DFT results

1. Na2LaYTeS3 [No. 6]: r²SCAN mean electron effective mass 0.55 electron masses
2. InAlO3 [No. 36]: TASK mean electron effective mass 0.38 electron masses
3. LiGaSeS [I212121]: r²SCAN mean electron effective mass 0.33 electron masses
4. Cd4ZnS4Te [No. 44]: TM mean electron effective mass 0.11 electron masses
5. CaMgCu4Si2Se6Te2 [No. 8]: LDA mean electron effective mass 0.12 electron masses
6. ε-InSe [P-6m2]: r2SCAN+D3(BJ) mean electron effective mass 0.12 electron masses [experimental value: InSe (phase not stated): electron mass 0.143 m_e]
7. Cs2Rb2OBr2 [No. 139]: r²SCAN mean electron effective mass 0.40 electron masses
8. BiSb5Se4S2Te3 [No. 1]: rev-vdW-DF2 mean electron effective mass 0.13 electron masses
9. CdBeHg2Te4 [No. 121]: WC mean electron effective mass 0.04 electron masses
10. PbSn5Te6 [No. 12]: HSEsol (remark: doubtful) mean electron effective mass 0.12 electron masses
11. InAl3P2Sb2 [No. 5]: PBEsol+D3(BJ) mean electron effective mass 0.35 electron masses
12. CsRbAuCl [No. 160]: HSE06 mean electron effective mass 0.44 electron masses